Calculated properties

When Sc5Ga2O2 (space group Imma, no. 74) is calculated with r²SCAN, for its lowest face, the surface energy γ is 0.99 J/m2 and the WF is 3.12 eV. We ran r²SCAN+rVV10, for its lowest face on ScV3O9 (space group C2/c, no. 15) and found that its surface energy γ is 0.79 J/m2 and its ionisation energy (IE) for this crystal face is 8.24 eV. We ran r²SCAN, for its lowest face on Y2Fe2B2C (space group C2/m) and found that its surface energy γ is 1.42 J/m2 and its WF is 2.23 eV. When ScZr2Bi (space group Cmcm, no. 63) is calculated with r²SCAN, for its lowest face, the surface energy γ is 0.74 J/m2 and the WF is 2.95 eV. When BaCuSb (space group P63/mmc, no. 194) is calculated with r²SCAN+rVV10, for its lowest face, the surface energy γ is 0.77 J/m2 and the ionisation energy (IE) for this crystal face is 3.46 eV. We ran r²SCAN, for its lowest face on Sc3ZrN4 (space group Pm-3m, no. 221) and found that its surface energy γ is 1.47 J/m2 and its WF is 2.19 eV. We ran r²SCAN+rVV10, for its lowest face on Ag2ZnSiTe4 (space group I-4, no. 82) and found that its surface energy γ is 0.41 J/m2. We ran r²SCAN, for its lowest face on Sc2C (space group P-3m1, no. 164) and found that its surface energy γ is 0.97 J/m2 and its WF is 3.77 eV. We ran r²SCAN, for its lowest face on Mg5Pt3 (space group C2/m, no. 12) and found that its surface energy γ is 1.04 J/m2 and its WF is 3.85 eV. When Y2N (space group R-3m, no. 166) is calculated with r²SCAN, for its lowest face, the surface energy γ is 0.95 J/m2 and the ionisation energy (IE) for this crystal face is 3.79 eV. We ran r²SCAN, for its lowest face on NdScGe (space group I4/mmm, no. 139) and found that its surface energy γ is 0.76 J/m2 and its WF is 2.41 eV. When Ti3BiTe (space group P21/m, no. 11) is calculated with r²SCAN, for its lowest face, the surface energy γ is 0.41 J/m2 and the WF is 3.74 eV.